Computed values

amorphous SiO2 with 4.1 OH per nm², O atom (in a molecule with no bond to the surface; bonded to C and Si; one of 4 alike) of intact adsorbed Si(OEt)4, coverage 0.69 per nm²
functional: PBEsol ΔSCF on r2SCAN+rVV10 geometries
remark: its lab check passed, but had no case like this; one small patch, and a learned potential made the glass; the surface is metastable, as it has a lower form
O 1s XPS binding energy referred to the vacuum level of the surface before adsorption and calibrated to a single measured peak: 537.98 eV
oxygen 1s core-electron binding energy shift (ΔCEBE) from the same level in the substrate: -0.18 eV

Al2O3(0001) (α phase, clean surface), surface O atom (bonded to 2 Al, and to Si of the adsorbate; 0.2 Å above the adsorbate-free surface's top heavy atom) beside reacted SiMeCl3 (split into CH3Cl2Si (on Al and O) and Cl (on Al)), surface coverage 0.73 nm⁻²
functional: HSE06 ΔSCF on r2SCAN+rVV10 geometries
remark: its lab check passed, but had no case like this; other products may be lower
O 1s XPS binding energy referred to the vacuum level of the surface before adsorption and calibrated to a single measured peak: 537.24 eV
oxygen 1s core-electron binding energy shift (ΔCEBE) from the same level in the substrate: 2.01 eV

hydroxylated m-HfO2(-111) with terminal and bridging OH coverages of 2.3 and 2.3 nm⁻², O atom (bonded to C and Hf, and to Hf of the surface; one of 2 alike) of intact adsorbed Hf(OMe)4, surface coverage 0.76 nm⁻²
functional: r2SCAN ΔSCF on r2SCAN+rVV10 geometries
remark: its lab check passed, but had no case like this; a bond of the surface opens
O 1s XPS binding energy referred to the vacuum level of the surface before adsorption and calibrated to a single measured peak: 536.50 eV
oxygen 1s core-electron binding energy shift (ΔCEBE) from the same level in the substrate: 1.29 eV
initial-state part of BE(O 1s) − BE(substrate O 1s): 0.45 eV
O 1s final-state shift vs. the substrate line: 0.84 eV

Mo(110), with half a layer of O in threefold hollows (2×1), surface O atom (bonded to 3 Mo, and to Ti of the adsorbate; 0.1 Å above the adsorbate-free surface's top heavy atom) beside reacted TiCl4 (split into Cl2Ti (on Mo and O) and 2 × Cl (on Mo)), coverage 0.89 per nm²
functional: RPBE ΔSCF on r2SCAN+rVV10 geometries
remark: its lab check passed, but had no case like this; other products may be lower
O 1s binding energy (referenced to the Fermi level, calibrated to one measured line): 531.03 eV

dimerized Si(100) (2×1) fully covered by OH/H pairs, one per dimer, with the OH groups in line along one side of the row, surface O atom (bonded to H and Si, and to Ta of the adsorbate; 0.1 Å above the adsorbate-free surface's top heavy atom) beside intact adsorbed Ta(NMe2)5, surface coverage 0.85 nm⁻²
functional: PBEsol ΔSCF on r2SCAN+rVV10 geometries
remark: its lab check passed, but had no case like this
O 1s XPS binding energy referred to the vacuum level of the surface before adsorption and calibrated to a single measured peak: 536.50 eV